Calculated properties

DFT-r2SCAN run on GeSe2 (P-3m1), sheet, 3 layers (remark: doubtful) finished: workfunction = 5.79 eV